{"compound": "periclase (magnesium oxide)", "system": "pair made of a B-for-Mg substitution and a Li-for-Mg substitution (B_{Mg}–Li_{Mg}), in its lowest form at each charge", "method": "hybrid DFT (HSE06)", "remark": "not checked against measurements", "acceptor level (0/-1) above Ev [eV]": 6.36, "shift per unit pressure of the (0/-1) defect level measured from the valence band edge, ET − EV [meV/GPa]": 4, "d[EC − ε(0/-1)]/dP [meV/GPa]": 60}
{"compound": "m-hafnium oxide", "system": "pair made of an In-for-Hf substitution and a Nb-for-Hf substitution (In_{Hf}–Nb_{Hf}), net spin 1 μB at charge -1 and 2 μB at charge -2, in a metastable form at charge -1", "method": "hybrid DFT (HSE06)", "remark": "the pair isn't bound at some charges; such energies were too low in their lab check", "vertical emission energy for radiative electron capture at charge state -1 [eV]": 0.07, "vertical electron photoionization energy of the defect in charge state -2 [eV]": 1.86}
{"compound": "P diffusion along the coincidence-site-lattice interface between Cu(111) and N-terminated WC-structured TaN(0001)", "system": "matched at 4:3 surface cells, rotated by 30°, TaN strained by -0.6% and -0.6%", "method": "DFT-PBEsol", "remark": "the same calculation in r2SCAN missed its lab check; an idealized interface", "segregation energy relative to the most stable site in bulk Cu (negative = favourable) [eV]": -0.49}
{"compound": "c-silicon", "system": "pair made of a substitutional Au dopant and a Cr interstitial (Au_{Si}–Cr_{i}), charge 0, spin 3/2, about C3v symmetry, nucleus: Si with 4 Si at 2.32 to 2.42 Å and 1 Cr at 2.51 Å, 2.51 Å from the atom with the most spin, mean of 3 alike", "method": "PBEsol on HSE06 geometries", "remark": "may be spin-contaminated; sensitive to the k-mesh", "spin density integrated over the atom's Voronoi cell [electrons]": 0.092}
{"compound": "otherwise H-covered diamond(001)-2×1", "system": "reaction C2H5* → H* + C2H4(g) (β-hydride elimination; the group's β H atom goes to the C atom that bore the alkyl) at the two atoms of one dimer (C-C2H5 and C-H), 1.01 nm² cell", "method": "r2SCAN+rVV10", "zero-point correction to ΔE_rxn, to the separated products [eV]": -0.15}
{"compound": "cubic Y2O3", "space_group": "Ia-3", "system": "N on O's site, net spin 2 μB at charge +3 and 1 μB at charge +2", "method": "DD-r2SCAN", "remark": "it has rearranged away from the named sites; one charge is never the lowest (negative U); such barriers missed their lab check, and real ones can be far lower", "non-radiative electron-capture barrier by Marcus theory, starting from charge state +3 [eV]": 2.25}
{"compound": "non-crystalline In–Ga–Zn oxide with [In]:[Ga]:[Zn] = 1:2:1", "system": "O atom (bonded to 1 In and 2 Ga; 3.77 Å from the defect) at an O vacancy (charge +2; the missing O was bonded to 1 In and 2 Ga; nearest metals Ga at 2.0 Å, In at 2.4 Å, Ga at 3.0 Å, Ga at 3.1 Å and Ga at 3.2 Å)", "method": "HSE06 on r2SCAN geometries", "remark": "such values missed their lab check; a learned potential made the glass", "¹⁷O C_Q [MHz]": 4.44}
{"compound": "amorphous In-Ga-Zn oxide (In:Ga:Zn = 5:1:3)", "system": "Zn atom (bonded to 4 O; 2.99 Å from the defect) at an O vacancy holding two H (charge 0; as two H on metals; the missing O was bonded to 2 In and 2 Zn; nearest metals In at 2.1 Å, Zn at 2.3 Å, In at 2.4 Å, Zn at 2.6 Å and Zn at 3.7 Å)", "method": "HSE06 on r2SCAN geometries", "remark": "such values missed their lab check; a learned potential made the glass", "C_Q (e²qQ/h) of ⁶⁷Zn [MHz]": -24.6}
{"compound": "wurtzite gallium nitride", "space_group": "P6_3mc, hexagonal", "system": "K-for-Ga substitution (K_{Ga}), charge 0, spin 1, about Cs symmetry", "method": "hybrid DFT (HSE06)", "total spin-up minus spin-down population of the Ga atoms [electrons]": -0.04, "total spin-up minus spin-down population of the K atoms [electrons]": 0.08, "total spin-up minus spin-down population of the N atoms [electrons]": 1.95}
{"compound": "amorphous ternary oxide containing indium and gallium in a mole ratio of 2 to 1", "system": "O atom (bonded to 3 In and 1 Ga; 3.19 Å from the defect) at an O vacancy (charge 0; the missing O was bonded to 2 In and 1 Ga; nearest metals In at 1.7 Å, Ga at 1.9 Å, In at 2.4 Å, In at 3.4 Å and In at 3.4 Å)", "method": "DFT (r2SCAN)", "remark": "such values missed their lab check; a learned potential made the glass; it may ionize in a larger cell", "¹⁷O C_Q [MHz]": 4.38, "asymmetry parameter η of the electric field gradient tensor": 0.62}
{"compound": "TaB2", "space_group": "P6/mmm", "system": "Rh on Ta's site", "method": "DFT (r2SCAN)", "QTAIM atomic charge q(Rh) [e]": -0.15, "local magnetic moment on Rh [μB]": 0, "Ω_rel [Å3]": 2.4, "shortest rhodium-boron distance [Å]": 2.14}
{"compound": "amorphous In-Ga-Zn oxide (In:Ga:Zn = 10:1:1)", "system": "O atom (bonded to 4 In at 2.11 to 2.25 Å), defect-free, quenched sample 7", "method": "DFT (r2SCAN)", "remark": "such values missed their lab check; a learned potential made the glass", "¹⁷O C_Q [MHz]": 2.73, "asymmetry parameter η of the electric field gradient tensor": 0.73}
{"compound": "tetragonal tungsten disilicide (WSi2)", "space_group": "I4/mmm, tetragonal", "system": "C interstitial migration, in the slowest direction, along [001]", "method": "PBEsol + harmonic transition-state theory on rescaled r2SCAN geometries and vibrations", "remark": "not checked against measurements; most of the impurity would be trapped at vacancies, so a measured diffusivity would be lower", "log₁₀[D(100 °C)/(m² s⁻¹)]": -19.8, "log₁₀[D(400 °C)/(m² s⁻¹)]": -13.8, "log₁₀[D(800 °C)/(m² s⁻¹)]": -11.2, "diffusion Ea (local Arrhenius slope, 400 °C) [eV]": 0.99, "log₁₀ of the diffusivity prefactor in m²/s at 400 °C": -6.4}
{"compound": "amorphous In-Ga-Zn oxide (In:Ga:Zn = 3:2:1)", "system": "O vacancy with one H 2.8 Å away (charge 0; as H on metal; the missing O was bonded to 1 In, 1 Ga and 2 Zn; the metals nearest to the vacant site are Ga at 2.0 Å, In at 2.0 Å, Zn at 2.2 Å, Zn at 2.5 Å and In at 3.6 Å)", "method": "LAK on r2SCAN geometries", "remark": "not checked against measurements; a learned potential made the glass; it may ionize in a larger cell; this form is never the stable one in HSE06", "standard deviation σ of the entire In, Ga and H hyperfine pattern in ESR [mT]": 208.7, "standard deviation of the complete electron paramagnetic resonance line shape from hyperfine coupling to all indium, gallium and hydrogen nuclei but the single largest contributor [mT]": 32.4, "participation ratio P of the spin distribution (~170-atom cell, whole cell = 1)": 0.060}
{"compound": "the second transition state in the aqueous cleavage of the Si-O bond of SiF3-OSn(OH)3 (a cluster model of a silicate of Sn) by F⁻", "system": "3 further explicit waters, etchant at 1 mol/L, associative path; at this point: 2 H transfers", "method": "B3LYP-D4/C-PCM", "interatomic distance r(Si-O) for the bond to the departing group [Å]": 1.643, "imaginary frequency magnitude [cm⁻¹]": 477}
{"compound": "amorphous Ga2O3 (a-Ga2O3)", "system": "O atom (bonded to 3 Ga at 1.80 to 1.99 Å), defect-free, quenched sample 5", "method": "DFT (r2SCAN)", "remark": "such values missed their lab check; a learned potential made the glass", "¹⁷O C_Q [MHz]": 3.32, "asymmetry parameter η of the electric field gradient tensor": 0.42}
{"compound": "gaseous AlCl2(NiPr2)", "system": "name: dichloro(diisopropylamido)aluminium", "method": "binary-encounter-Bethe (BEB) theory on G0W0 levels//ωB97X-D3(BJ)", "remark": "not checked against measurements", "incident electron energy at maximum ionization cross section [eV]": 71}
{"compound": "alpha-alumina", "system": "Sc-for-Al substitution (Sc_{Al}), charge -1, spin 1/2, about C1 symmetry, nucleus: O with 3 Al at 1.81 to 1.95 Å and 1 Sc at 2.19 Å, 2.19 Å from the atom with the most spin, the highest in isotropic coupling's size of 3 such", "method": "hybrid DFT (HSE06)", "oxygen-17 hyperfine interaction tensor eigenvalue closest to zero [MHz]": -5.87, "principal component of A(¹⁷O) with the second-largest magnitude [MHz]": -6.32, "¹⁷O A-tensor eigenvalue of largest magnitude [MHz]": -10.7, "core contribution to the ¹⁷O Fermi contact term [MHz]": 0.49}
{"compound": "aqueous cleavage of the Si-O bond of SiF-O at a corner of the prism Si6O9, on the edge between its two triangles, whose other corners bear H (a cluster model of SiO2) by HF2⁻", "system": "3 further explicit waters, etchant at 1 mol/L, associative path", "method": "r2SCAN-D4/SMD//B3LYP-D4", "remark": "this method missed its lab check", "free energy of the pre-reaction complex with respect to the isolated reactants at 25 °C [kJ/mol]": 28.1, "Gibbs free energy of the first transition state (Si-F bond formation) relative to the separated reactants at 25 °C [kJ/mol]": 35.7, "free energy of intermediate 1 (adduct) at 25 °C with respect to the separated reactants [kJ/mol]": 5.0, "Gibbs energy change from the separated reactants to transition state 2 (formation of the Si–F bond accompanied by hydrogen transfer) at 25 °C [kJ/mol]": 14.2, "relative Gibbs energy of the adduct INT2 (25 °C, separated reactants as zero) [kJ/mol]": 5.7, "Gibbs energy of the third reaction intermediate (adduct) minus the summed Gibbs energies of the individual reactants at 25 °C [kJ/mol]": -4.0}
{"compound": "the aqueous cleavage of the Si-Sb bond of SiH2(OH)-SbH2 (a cluster model of antimony-doped silicon) by HF with H3O⁺", "system": "3 further explicit waters, etchant at 1 mol/L, its parts already together, associative path", "method": "PBE0-D3(BJ)/SMD//B3LYP-D4", "remark": "this method missed its lab check", "free energy of the pre-reaction complex with respect to the isolated reactants at 25 °C [kJ/mol]": 14.0, "first transition-state free energy with respect to infinitely separated reactants (silicon–fluorine bond formation and hydrogen transfer, 25 °C) [kJ/mol]": 71.0, "free energy of the adduct intermediate relative to the isolated reactants at 25 °C [kJ/mol]": 65.9, "Gibbs free energy ΔG at 25 °C of the second transition state, in which the Si–Sb bond breaks and H is transferred, referenced to infinitely separated reactants [kJ/mol]": 79.4, "ΔG of the product complex vs. separated reactants (25 °C) [kJ/mol]": -56.6}
{"compound": "cubic InAl3P4", "space_group": "P-43m, cubic", "system": "Fe-for-In substitution (Fe_{In}), an ordered alloy", "method": "DD-RSH-CAM", "remark": "this method missed its lab check on levels", "ZPL energy for electron capture by the 0 charge state [eV]": 1.39, "relaxation energy for electron capture in charge state 0 [eV]": 0.18, "mean phonon energy ħω for electron capture at q = 0 [meV]": 46, "Huang–Rhys factor S (lower bound, electron capture, q = 0)": 3.8, "configuration-coordinate crossing-point barrier for electron capture by the 0 charge state [eV]": 2.11, "Eem (radiative e⁻ capture, initial charge 0) [eV]": 1.22}
{"compound": "CdF2 (111) surface", "system": "reaction Cd* + 2 F* + 2 SiBr4(g) → Cd vacancy + CdBr2(g) + 2 SiFBr3(g) at a top Cd atom (originally bonded to 7 F), 1.50 nm² cell", "method": "rev-vdW-DF2//r2SCAN+rVV10", "remark": "r2SCAN+rVV10 missed its lab check on which materials etch", "net reaction energy per atom removed [eV]": 0.80}
{"compound": "the reaction SiH3Cl* → SiH2Cl* + H* on Ru/Si-terminated CsCl-type RuSi(110) precovered with 14.4 Si per nm²", "system": "0.97 nm² cell", "method": "harmonic transition-state theory on rev-vdW-DF2", "remark": "this method missed its lab check on clean surfaces' barriers; the surface itself rearranges", "log10 of the backward rate constant in site⁻¹ s⁻¹ at 300 °C and unit coverages": 2.8}
{"compound": "hydrogen-terminated 4H-SiC(0001) with one Si-H bond per top-layer Si atom", "system": "etch step (*C)3Si• + BCl3(g) → (*C)3SiCl + BCl2(g) (the dangling bond taking Cl from BCl3), 0.98 nm² cell", "method": "RPBE//r2SCAN+rVV10", "remark": "r2SCAN+rVV10 missed its lab check on barriers; on the hexagonally stacked one of this polytype's two terraces; semilocal DFT tends to lower or remove radicals' barriers", "reaction barrier measured from the adsorbed initial state [eV]": 0.88, "relative TS energy (separated reactants = 0) [eV]": 1.01, "reverse barrier height measured from the adsorbed product state [eV]": 0.31, "effective activation energy Ea,eff (largest rise from any state to any subsequent state, desorption included) [eV]": 1.01}